First-principles data

We ran Kwant, on bands from HSE06 with spin-orbit coupling on BiSbS3 (space group #62) and found that its tunnel current density J_tun at a reverse voltage of 0.3 V is -1.04 log₁₀ of A/cm².
We ran Kwant, on bands from HSE06 with spin-orbit coupling on PtMg2O4 (space group #74) (remark: or less) and found that its tunnel current density J_tun at a reverse voltage of 0.3 V is -6 log₁₀ of A/cm².
We ran Kwant, on bands from HSE06 with spin-orbit coupling on Zn4RbP3 (space group #166) (donors: 5, acceptors: 5, bias: 0.3) and found that its tunnel current density J_tun at a reverse voltage of 0.3 V is 1.52 log₁₀ of A/cm².
When potassium plumbite (space group #2) is calculated with Kwant, on bands from HSE06 with spin-orbit coupling, the tunnel current density J_tun at a reverse voltage of 0.3 V is -4 log₁₀ of A/cm².
We ran Kwant, on bands from HSE06 with spin-orbit coupling on silicon disulfide (space group #136) (donors: 5, acceptors: 5, bias: 0.3, permittivity: 11.7) (remark: with a chosen permittivity of 11.7) and found that its tunnel current density J_tun at a reverse voltage of 0.3 V is 5 log₁₀ of A/cm², its zero-bias specific tunnel resistance is -4.6 log₁₀ of Ω cm² and its peak forward tunneling current density is 2.9 log₁₀ of A/cm².
When antiperovskite Ca3BiN (space group Pm-3m) (donors: 5, acceptors: 5, bias: 0.3) is calculated with Kwant, on bands from r2SCAN with spin-orbit coupling, the tunnel current density J_tun at a reverse voltage of 0.3 V is 7 log₁₀ of A/cm², the zero-bias specific tunnel resistance is -7.1 log₁₀ of Ω cm² and the peak forward tunneling current density is 5.6 log₁₀ of A/cm².
When Mg4P6N12S (space group #217) is calculated with Kwant, on bands from HSE06 with spin-orbit coupling (remark: or less), the tunnel current density J_tun at a reverse voltage of 0.3 V is -6 log₁₀ of A/cm².
When AlSr2SbO6 (space group #87) (donors: 5, acceptors: 5, bias: 0.3) is calculated with Kwant, on bands from HSE06 with spin-orbit coupling (remark: or less), the tunnel current density J_tun at a reverse voltage of 0.3 V is -6 log₁₀ of A/cm² and the peak forward tunneling current density is -6 log₁₀ of A/cm².